First-principles data

Q: What does HSE06 give for Sn-site Cd (7-fold site) in Co$_3$Sn$_7$ (Im$\bar{3}$m) (1 of 28 replaced) (remark: doubtful)?
A: The substitution energy E$_{sub}$ is -0.07 eV.

Q: What does MACE-MPA-0+D3(BJ) (machine-learned potential) give for Mg-site Bi (4-fold site) in Mg$_2$SiO$_4$ (Cmc2$_1$) (1 of 20 replaced)?
A: The substitution energy E$_{sub}$ is 6.07 eV.

Q: What does r2SCAN+rVV10 give for S-site P (site 4 of 8) in Ta$_2$NbWS$_8$ (P3m1) (1 of 32 replaced)?
A: The substitution energy E$_{sub}$ is 2.22 eV.

Q: What does MS-PBEl give for P substituting for S (next to 1 Ag, 1 In and 2 Sb) in AgInSbS4 (Imma) (1 in 16) (remark: doubtful: it includes the strain energy of another functional's geometry)?
A: The substitution energy E$_{sub}$ is 0.84 eV.

Q: What does PBEsol give for Ni substituting for Pd in CaYRhPd (F-43m) (1 in 8)?
A: The substitution energy E$_{sub}$ is 1.23 eV.

Q: What does TM give for Co-site Ge in Co$_2$AlSi$_2$ (P$\bar{3}$m1) (1 of 12 replaced) (remark: doubtful: it includes the strain energy of another functional's geometry)?
A: The substitution energy E$_{sub}$ is 3.00 eV.

Task: estimate the PBEsol result for Nb-site Bi in cubic Nb$_3$Sn (1 of 24 replaced).
Answer: substitution energy E$_{sub}$ 1.10 eV

Task: estimate the PET-OMat-S (machine-learned potential) result for N-site As (site 2 of 5) in AlN (R3m) (1 of 35 replaced).
Answer: substitution energy E$_{sub}$ 5.19 eV

Q: What does PBEsol give for Al-site Zn (next to 6 Al and 6 Mn) in MnAl$_2$ (Cmcm) (1 of 24 replaced) (remark: not the ground state)?
A: The substitution energy E$_{sub}$ is 0.52 eV.

Q: What does r²SCAN give for Cu-site Li in CoNiCuAl$_2$ (P3m1) (1 of 6 replaced)?
A: The substitution energy E$_{sub}$ is 0.36 eV.

Task: estimate the r2SCAN+D3(BJ) result for Pb substituting for Sn (next to 6 S) in Hf2Sn2S7Se (P3m1) (1 in 6).
Answer: substitution energy E$_{sub}$ 1.36 eV

Task: estimate the HSE06 result for Sr-site Y in antiferrodistortive SrTiO$_3$ (1 of 8 replaced).
Answer: substitution energy E$_{sub}$ -0.18 eV

Q: What does r²SCAN give for Cu-site Ni in LaYPdCu (F$\bar{4}$3m) (1 of 8 replaced)?
A: The substitution energy E$_{sub}$ is -0.12 eV.

Task: estimate the r²SCAN result for Se-site Br (site 1 of 6) in Cd$_2$Zn$_2$Se$_3$Te (Cm) (1 of 12 replaced).
Answer: substitution energy E$_{sub}$ 1.12 eV

Task: estimate the r²SCAN result for Au substituting for Ag (site 4 of 5) in Ag5Al7 (Pm) (1 in 10).
Answer: substitution energy E$_{sub}$ -0.67 eV

Task: estimate the r²SCAN result for Ta-site vanadium (site 2 of 2) in Ta$_2$W$_3$TiC$_6$ (P4mm) (1 of 8 replaced).
Answer: substitution energy E$_{sub}$ 0.08 eV

Task: estimate the SevenNet-l3i5 (machine-learned potential) result for P-site Si (site 2 of 2) in RbP$_2$H$_3$O$_6$ (P$\bar{1}$) (1 of 4 replaced).
Answer: substitution energy E$_{sub}$ -0.02 eV

Task: estimate the HSE06 result for Ge-site Ta in chalcopyrite ZnGeAs$_2$ (1 of 8 replaced) (remark: doubtful: it includes the strain energy of another functional's geometry).
Answer: substitution energy E$_{sub}$ 1.17 eV

Q: What does PBEsol give for Sn-site Sb (next to 4 Ge) in Sn$_2$Ge$_9$Si (Cm) (1 of 4 replaced) (remark: doubtful: it relaxed to a cell whose proportions differ from the given one's by over 8%)?
A: The substitution energy E$_{sub}$ is 0.49 eV.

Task: estimate the TM result for O-site Br (site 3 of 4) in Zn$_3$Ta$_2$O$_8$ (C2/c) (1 of 16 replaced) (remark: doubtful: it includes the strain energy of another functional's geometry).
Answer: substitution energy E$_{sub}$ 4.62 eV

Task: estimate the LDA result for Pd-site Au (4-fold site) in Pd$_2$Si (P31m) (1 of 18 replaced) (remark: doubtful: it includes the strain energy of another functional's geometry).
Answer: substitution energy E$_{sub}$ 1.11 eV

Q: What does HSE06 give for Ge-site In in GeAs$_2$Te$_4$ (R$\bar{3}$m) (1 of 4 replaced) (remark: doubtful: it includes the strain energy of another functional's geometry)?
A: The substitution energy E$_{sub}$ is -0.34 eV.

Q: What does TM give for In-site Sn in Y$_2$ScInN$_4$ (C2/m) (1 of 4 replaced) (remark: doubtful: it includes the strain energy of another functional's geometry)?
A: The substitution energy E$_{sub}$ is 0.61 eV.

Q: What does vdW-DF-C09 give for In-site Pb in BaCa$_2$Mg$_2$In$_2$ (R$\bar{3}$m) (1 of 8 replaced) (remark: doubtful: it includes the strain energy of another functional's geometry)?
A: The substitution energy E$_{sub}$ is -0.45 eV.